Compound	Symmetry	System	Method	Remark	Result
rock-salt lithium chloride	-	ε_biax = +3% in the (111) plane, all other strains zero	DFT-PBE	-	E_strained − E_unstrained 7.156 meV atom⁻¹; half-trace of the in-plane stress tensor (compression negative) 2.078 GPa
Li2Co3NbO8	R-3m	-	DFT (LDA)	-	calculated electronic band gap 0.63 eV
PtCdPb	P-43m	-	RPBE	doubtful	E − E(F-43m ordering) 33.77 meV atom⁻¹
HfTiSn3S5Se5	P3m1	-0.75% biaxial strain in the (0001) plane	PBE0	-	calculated electronic band gap 1.38 eV